single water molecule incorporated molecularly or as two hydroxyl groups in amorphous InGaZnO$_{4}$ with a low density of 5.53 g cm⁻³, charge 0, as two hydroxyls, with O bonded to Ga at 1.87 Å, Zn at 1.94 Å, and O bonded to Zn at 2.02 Å, Zn at 2.02 Å, In at 2.42 Å by r2SCAN meta-GGA (remark: a learned potential made the glass) => maximum harmonic wavenumber ν̃_max of the defect atoms, host held fixed 3178 1/cm, average partial charge of that oxygen from Bader analysis -1.30 e